Mo substituting for Ni at the Σ5 (310)[001] symmetric tilt grain boundary in NiAl with the CsCl structure, areal solute density 1/0.78 nm⁻² by r²SCAN (remark: not checked against measurements) -> energy of the solute at its most stable segregation site minus that on a substitutional site in bulk NiAl -1.14 eV
substitutional W on the Ni sublattice at the NiAl(110)/N-terminated wurtzite AlN(000-1) coincidence interface, on the most loosely packed Ni site, 0.93 nm²/solute, 8:11 matched surface cells, rotated 12.4°, AlN strained by 3.7%/-2.7% by r²SCAN (remark: not checked against measurements; an idealized interface, with no sites tried inside the AlN) -> energy change on moving the solute from a substitutional site in bulk NiAl to the segregation site 0.08 eV